* bare Si(100), with buckled dimers (p(2×2)), band of the rock of CH3 bonded to Si (mixed with the antisymmetric Si-C stretch of CH3 bonded to Si; the 3rd highest in wavenumber of 3 such; 3 modes per cell) at the reacting site after the step SiMe3Cl → SiMe3* + Cl*, 1.2 nm² cell: rev-vdW-DF2 (remark: the product may have lower forms) mean harmonic wavenumber weighted by IR intensity 680 cm⁻¹